{"compound": "Zr2Ni", "space_group": "No. 63", "system": "(010)-oriented surface, spin polarisation off", "method": "r2SCAN", "surface energy per unit area [J/m2]": 1.62}
{"compound": "hP16-WB3", "system": "(10-11)-oriented surface", "method": "r2SCAN", "surface energy per unit area [J/m2]": 3.01}
{"compound": "K2Zr11NbTe8", "space_group": "Pmma", "system": "(010) surface", "method": "r2SCAN", "surface energy per unit area [J/m2]": 0.23}
{"compound": "Ca3Au4", "space_group": "No. 148", "system": "(11-20)-oriented surface, another termination", "method": "PBE", "surface energy per unit area [J/m2]": 0.68}
{"compound": "PbTi2SnO6", "space_group": "No. 1", "system": "(001)-oriented surface", "method": "r²SCAN+rVV10", "surface energy per unit area [J/m2]": 0.50}
{"compound": "Cr2N", "space_group": "P-31m", "system": "(11-21) surface, another cut", "method": "r2SCAN", "surface energy per unit area [J/m2]": 1.72}
{"compound": "Ni5S8", "space_group": "F-43m", "system": "(311) surface, no spin", "method": "PBE", "surface energy per unit area [J/m2]": 0.44}
{"compound": "RaAuBi", "space_group": "P-6m2", "system": "(11-20) surface", "method": "r²SCAN+rVV10", "surface energy per unit area [J/m2]": 0.71}
{"compound": "PaC", "space_group": "No. 194", "system": "(0001)-oriented surface", "method": "r²SCAN+rVV10", "surface energy per unit area [J/m2]": 1.14}
{"compound": "KPt2P2", "space_group": "No. 12", "system": "(11-1)-oriented surface", "method": "r2SCAN", "surface energy per unit area [J/m2]": 0.42}
{"compound": "LaNb4", "space_group": "No. 129", "system": "(001)-oriented surface", "method": "PBE", "surface energy per unit area [J/m2]": 0.53}
{"compound": "RbNa3Li2Sb2", "space_group": "No. 166", "system": "(0001)-oriented surface, another termination", "method": "r²SCAN+rVV10", "remark": "may be polar", "surface energy per unit area [J/m2]": 0.51}